First-principles data

HSE run on α-quartz SiO2 (P3221), N on O's site next to P on Si's site, charge -1, spin 1/2, about C1 symmetry, nucleus: Si with 4 O at 1.61 to 1.62 Å, 3.03 Å from the atom with the most spin (remark: this charge is never the stable one; the isotropic part lacks core polarization) finished: eigenvalue of A(²⁹Si) closest to zero = -25.0 MHz, middle principal silicon-29 HFC value by magnitude = -25.1 MHz, ²⁹Si A-tensor eigenvalue of greatest magnitude = -28.7 MHz
HSE run on diamond cubic Si (Fd-3m), nearest-neighbor Al_Si–Ni_i pair, charge 0, spin 1/2, about Cs symmetry, nucleus: Si with 4 Si at 2.36 Å, 5.88 Å from the atom with the most spin, mean of 2 alike (remark: the isotropic part lacks core polarization) finished: eigenvalue of A(²⁹Si) closest to zero = -8.84 MHz, middle principal silicon-29 HFC value by magnitude = -9.24 MHz, ²⁹Si A-tensor eigenvalue of greatest magnitude = -15.2 MHz
HSE run on 4H-SiC, W_Si center, 4H polytype, charge +1, spin 1/2, on the quasi-cubic site of Si, about Cs symmetry, nucleus: Si with 4 C at 1.87 to 1.91 Å, 3.06 Å from the atom with the most spin, mean of 2 alike (remark: the isotropic part lacks core polarization) finished: eigenvalue of A(²⁹Si) closest to zero = -15.3 MHz, middle principal silicon-29 HFC value by magnitude = -15.6 MHz, ²⁹Si A-tensor eigenvalue of greatest magnitude = -18.1 MHz
HSE run on HfSiO4 (I41/amd), vacancy of O, charge +1, spin 1/2, about Cs symmetry, nucleus: Si with 3 O at 1.61 Å, with the most spin (remark: this charge is never the stable one; the isotropic part lacks core polarization) finished: eigenvalue of A(²⁹Si) closest to zero = -475 MHz, middle principal silicon-29 HFC value by magnitude = -476 MHz, ²⁹Si A-tensor eigenvalue of greatest magnitude = -601 MHz
HSE run on zinc-blende Si0.5Ge0.5 (F-43m), nearest-neighbor V_Ge–F_i pair, an ordered alloy, charge -1, spin 1, about Cs symmetry, nucleus: Si with 4 Ge at 2.40 to 2.42 Å, 2.42 Å from the atom with the most spin, mean of 2 alike, the lower in isotropic coupling's size of 2 such (remark: the isotropic part lacks core polarization) finished: eigenvalue of A(²⁹Si) closest to zero = -8.10 MHz, middle principal silicon-29 HFC value by magnitude = -9.09 MHz, ²⁹Si A-tensor eigenvalue of greatest magnitude = -16.3 MHz
HSE run on orthorhombic Si2N2O (Cmc2_1), B_Si center, charge 0, spin 1/2, about C1 symmetry, nucleus: Si with 1 O at 1.61 Å and 3 N at 1.69 to 1.81 Å, 1.81 Å from the atom with the most spin, mean of 2 alike (remark: the isotropic part lacks core polarization) finished: eigenvalue of A(²⁹Si) closest to zero = 26.5 MHz, middle principal silicon-29 HFC value by magnitude = 26.8 MHz, ²⁹Si A-tensor eigenvalue of greatest magnitude = 27.5 MHz
HSE run on monoclinic HfO2, nearest-neighbor Si_Hf–O_i pair, charge -1, spin 1/2, about C1 symmetry, nucleus: Si with 4 O at 1.63 to 1.66 Å, part of the defect, 3.09 Å from the atom with the most spin (remark: this charge is never the stable one; the isotropic part lacks core polarization) finished: eigenvalue of A(²⁹Si) closest to zero = 2.25 MHz, middle principal silicon-29 HFC value by magnitude = 8.32 MHz, ²⁹Si A-tensor eigenvalue of greatest magnitude = 10.1 MHz
HSE run on β-Si3N4, nearest-neighbor O_i–O_i pair, charge -1, spin 1/2, about C1 symmetry, nucleus: Si with 1 O at 1.59 Å and 3 N at 1.69 to 1.71 Å, 1.71 Å from the atom with the most spin (remark: the isotropic part lacks core polarization) finished: eigenvalue of A(²⁹Si) closest to zero = 18.9 MHz, middle principal silicon-29 HFC value by magnitude = 23.8 MHz, ²⁹Si A-tensor eigenvalue of greatest magnitude = 25.5 MHz